{"formula": "a-InGaZnO4 (cooling rate 3 K/ps)", "case": "O atom (of a hydroxyl; neighbours Ga at 1.93 Å (which has 4 O), In at 2.25 Å (5 O), Zn at 2.27 Å (4 O); H at 1.018 Å; 1.02 Å from the defect) at interstitial H (charge -1; as a hydroxyl; nearest metals Zn at 2.4 Å, Ga at 2.5 Å, In at 2.6 Å, In at 2.7 Å and Zn at 3.0 Å)", "xc": "DFT (r2SCAN)", "remark": "such values missed their lab check; a learned potential made the glass; it may ionize in a larger cell; metals trap two of the electrons, and in HSE06 such forms are almost never as stable as charge +1; includes a lasting rearrangement of the glass", "NQCC C_Q for ¹⁷O [MHz]": -4.36, "quadrupolar asymmetry parameter η_Q": 0.43}